At the BEEF-vdW on rev-vdW-DF2 geometries level, an ordered monolayer of the thiol C6H6S (R-SH → RS* + H*, R = phenyl, H* on a surface anion) on clean AlN(10$\bar{1}$0) surface (molecular coverage 4.32 nm⁻², 2 per periodic cell) (remark: not checked against measurements) shows an average reaction energy per adsorbate (uncoated surface and gas as reference, negative = favourable) of -2.85 eV.
According to hybrid DFT (HSE06), F at an O vacancy near the interface of Al-doped HfO$_{2}$/SiO$_{2}$ on Si(001) (0.5 Å into the amorphous SiO2 from interface 2, the first interface of SiO2 with HfO2) (remark: one site in one model; the passivant doesn't stay bonded at the defect; not checked against measurements) has an energy of the passivation reaction with respect to free F$_{2}$ molecules, for a Fermi level at the center of the Si bandgap (negative values exothermic) of -4.38 eV and a reaction energy for passivation by HF with release of 1/2 H$_{2}$ (E$_{F}$ at Si mid-gap, negative = exothermic) of -1.47 eV.
According to r2SCAN + one-dimensional multiphonon theory with HSE06 coupling, titanium-site chromium (Cr$_{\mathrm{Ti}}$) in rutile (titanium dioxide) (total magnetic moment 0 μB for q = +2 and 1 μB for q = +1) (remark: a lower electronic state was found; depends on the cell's size; from an extrapolated curve; other routes probably dominate; such values missed their lab check badly, and real capture can be far faster) has a direct multiphonon electron capture cross-section at room temperature, charge state +2 of 1.1e-18 cm².
According to hybrid DFT (HSE06), Pd on B's site in BN in F-43m (with the pure elements as reservoirs) (remark: a hybrid suits this metal reservoir poorly; not checked against measurements) has a formation energy with the Fermi level at midgap of 11.82 eV, a most stable charge state with the Fermi level at midgap of 0.00 e, an E$_{form}$ at the VBM (q = +2) of 10.25 eV, an E$_{form}$ at the VBM (q = +1) of 10.56 eV, an E$_{form}$ at the VBM (q = 0) of 11.82 eV and an E$_{form}$ at the VBM (q = -1) of 15.07 eV.
At the r2SCAN+rVV10 with HSE06 band edges level, Cr on Pb's site in galena (PbS) in Fm-3m (remark: a further charge may be stable; this method missed its lab check) shows a maximum stable charge state of 1 e and a lowest stable charge state q of 0.00 e.
According to optB88-vdW//rev-vdW-DF2, the surface reaction Ir(hfac)(CO)$_{2}$* -> Ir(hfac)(CO)* + CO* over the (211) facet of Ir precovered with 4.4 Al per nm² (1.82 nm² cell, hfac: hexafluoroacetylacetonate) (remark: the same calculation in rev-vdW-DF2 missed its lab check on clean surfaces' barriers) has an apparent activation barrier, referenced to the gas-phase reactant of -5.33 eV.
According to PBEsol ΔSCF on r2SCAN+rVV10 geometries, a C atom (in a molecule with no bond to the surface; bonded to 4 C) of intact adsorbed tBuCOOH on α-cristobalite SiO2(101) with 2.4 OSiMe3 and 2.4 OH per nm² (coverage 0.61 per nm²) (remark: not checked against measurements; one of several forms of this termination; at best metastable, as a reacted form is lower) has a core-level C 1s binding-energy shift (relative to C bonded to 4 C in gaseous tBuCOOH) of -0.81 eV.
At the RPBE on r2SCAN geometries level, a single interstitial Be atom in a-Mo$_{2}$C (inserted into the largest voids, then relaxed, average over sites) (remark: the same calculation in r2SCAN missed its lab check; a learned potential made the glass; single hops understate the barrier to diffusion) shows an E$_{m}$ of the easiest single hop of 1.32 eV and a solution energy at the saddle point of the lowest-barrier hop, relative to bulk Be of 1.15 eV.
At the r2SCAN+rVV10 level, wz-ZnO with Ce and compensating vacancies on 4.17% and 4.17% of the cation lattice sites, respectively (relaxed lattice parameters and positions (zero stress), one Zn$_{44}$Ce$_{2}$O$_{48}$ SQS, no configurational averaging) shows a Bader charge of Zn (average) of 1.29 e, a Bader charge of Ce (average) of 2.35 e and a Bader charge of O (average) of -1.28 e.
According to RPBE//r2SCAN+rVV10, the etch step (*Si)3CH + HF(g) → (*Si)3CF + H2(g) (HF replacing H) on H-terminated 4H-SiC(000$\bar{1}$) (one H per surface C atom) (0.98 nm² surface cell) (remark: not checked against measurements; on the hexagonally stacked one of this polytype's two terraces) has an E$_{ads}$ of the reactant (negative if bound) of 0.02 eV, a reaction energy from separated reactants to separated products of 1.43 eV, a ΔE (separated reactants → adsorbed products) of 1.44 eV and a desorption energy of the gas-phase product of -0.01 eV.
At the TASK on r2SCAN+rVV10 geometries level, 2H-WS$_{2}$ (P63/mmc) substitutionally doped with iodine to 7.7×10²⁰ cm⁻³ (2.08% of the sulfur sites) (non-SOC calculation, bulk layered phase, ordered array of charge-neutral dopants, undoped lattice constants from r2SCAN+rVV10) (remark: not checked against measurements; its carriers are neither clearly free nor bound) shows a lowest majority-spin CBM sublevel shift (doped minus undoped) of -0.299 eV, a lowest majority-spin CBM sublevel spectral weight of 27 %, a shift of the second-lowest majority-spin component of the split CBM relative to the undoped CBM of -0.069 eV, a spectral weight of the second-lowest CBM-derived level (majority spin) of 35 %, a doping-induced energy shift of the 3rd-lowest sublevel of the split conduction band edge, majority spin of -0.003 eV and a spectral weight of the third-lowest level into which the conduction band edge splits, majority spin of 24 %.
According to LAK on r2SCAN geometries, a Ga atom (bonded to 4 O; 3.81 Å from the defect) at interstitial H (charge +1; as a hydroxyl; nearest metals In at 2.7 Å, Zn at 2.9 Å, In at 3.0 Å, Zn at 3.0 Å and In at 3.0 Å) in amorphous In-Ga-Zn-O (In:Ga:Zn = 2:2:1) (remark: such values missed their lab check; a learned potential made the glass; includes a lasting rearrangement of the glass; the sign means little, as η is near 1) has a C_Q (e²qQ/h) of ⁷¹Ga of 15.8 MHz.
According to G0W0@ωB97X-D3(BJ)//ωB97X-D3(BJ), gaseous TePhCl (name: chloro(phenyl)tellurium) has an IE of occupied level 1, numbered from the top with degenerate levels merged of 8.2 eV.
According to ωB97X-D3(BJ), the TS of the oxidative addition Pt(CH$_{2}$CHCH$_{2}$)$_{2}$(g) + H$_{2}$O(g) → PtH(CH$_{2}$CHCH$_{2}$)$_{2}$(OH)(g) (on the singlet potential energy surface) has a d(O–H) of the breaking bond of 1.57 angstrom, a bond order (Mayer) of the O–H bond undergoing cleavage of 0.24, a distance between the Pt and O atoms of the bond being made of 2.07 angstrom, a MBO of the forming Pt–O bond of 0.64, a distance between the Pt and H atoms of the bond being made of 1.56 angstrom and a MBO of the forming Pt–H bond of 0.74.
According to r2SCAN-D4/SMD//B3LYP-D4, hydrolytic cleavage of the germanium–silicon bond of the SiGe model compound GeH(OH)$_{2}$-SiH$_{3}$ facilitated by aqueous NH$_{3}$ (3 additional explicit water molecules, 1 M etchant, associative mechanism) (remark: this method missed its lab check; in ωB97M-V/SMD it lies below a neighboring minimum, so is no barrier from that side) has a Gibbs free energy difference ΔG at 25 °C of transition state 1 (Ge-O formation accompanied by H transfer) with respect to the sum of the isolated reactants of 35.4 kJ/mol.
At the DD-RSH-CAM level, aluminum-site carbon (C$_{\mathrm{Al}}$) in luzonite-type Ga$_{3}$AlAs$_{4}$ (chemically ordered alloy) (remark: a charge may not be stable; this method missed its lab check on levels) shows a photoluminescence linewidth at room temperature for recombination of a valence-band hole with the defect in charge state 0 of 0.23 eV.